Calculated properties

Crystal; Space group; System; Method; Remark; Transverse orbital magnetoresistance Δρ/ρ (averaged over three axes, with field times mean free path at 100 T nm) [%]; Transverse orbital magnetoresistance Δρ/ρ (averaged over three axes, with field times mean free path at 1000 T nm) [%]; Longitudinal orbital magnetoresistance Δρ/ρ (averaged over three axes, with field times mean free path at 100 T nm) [%]; Longitudinal orbital magnetoresistance Δρ/ρ (averaged over three axes, with field times mean free path at 1000 T nm) [%]
LuZn2; Imma; r2SCAN structure, axes a < b < c; PBEsol + Boltzmann transport with a constant mean free path; not checked against measurements; 1.4; 31; 0.58; 12
TaPt3; P21/m; r2SCAN-optimized geometry with lattice parameters a < b < c; r2SCAN+SOC + Boltzmann transport with a constant mean free path; not checked against measurements; 1.4; 42; 0.66; 19